Simulation summary

Crystal	Space group	Method	Result
Au1 Pt1 Rh1 Y1	Pmmm, orthorhombic	r2SCAN meta-GGA	stiffness coefficient c$_{11}$ 237 GPa; stiffness coefficient c$_{12}$ 125 GPa; stiffness coefficient c$_{13}$ 128 GPa; stiffness coefficient c$_{22}$ 223 GPa; stiffness coefficient c$_{23}$ 129 GPa; stiffness coefficient c$_{33}$ 231 GPa
TlI2Br6	C2/c	r2SCAN+rVV10	ΔH$_f$ -0.24 eV atom⁻¹
Ga1 Mo3 Ti4	Pmmm, orthorhombic	r2SCAN meta-GGA	density of electronic states at ε$_F$ 0.92 per eV per atom
Hg1 O24 P6 Zr4	R-3, rhombohedral	r2SCAN meta-GGA	d$_{NN}$(P–O) 1.52 Å; d$_{NN}$(Zr–O) 2.02 Å; d$_{NN}$(Hg–O) 2.44 Å